Calculated properties

Formula; Space group; Case; Functional; Remark; Result
TaTiC; P3m1; neutral Ti_Ta center, cell size N_atoms = 27; DFT (PBEsol); -; density of states within about 0.4 eV of the Fermi energy 0.763 states/eV per atom
Y8Ge5Te; I-4; -; r²SCAN+rVV10; -; density of states within about 0.4 eV of the Fermi energy 0.657 states/eV per atom
Ca7Ba2; P-31m; Hf_Ca center (next to 6 Ba and 6 Ca), 4.76% Hf-doped; WC; -; density of states within about 0.4 eV of the Fermi energy 1.284 states/eV per atom
Al8PtPd19; C2; -; SOGGA; -; density of states within about 0.4 eV of the Fermi energy 0.380 states/eV per atom
BaAuZn2Ge; I4mm; -; r²SCAN-L; -; density of states within about 0.4 eV of the Fermi energy 0.378 states/eV per atom
V2MoFe; P4/mmm; -; HSE12; doubtful: the average over energy may be far from the value at the Fermi level itself, and can even change the other way; density of states within about 0.4 eV of the Fermi energy 0.286 states/eV per atom
Zr2Te3Se; Cm; -; HSE06 hybrid DFT; -; "density of states within about 0.4 eV of the Fermi energy 0.209 states/eV per atom; energy relative to the composition-weighted average of ZrTe2 and ZrSe2 in their C2/m forms -8.723 meV atom⁻¹"
Zr2Pt3Se10; P-3m1; As substituting for Se (site 4 of 5), 1 in 30; HSE06+D3(BJ); -; density of states within about 0.4 eV of the Fermi energy 0.105 states/eV per atom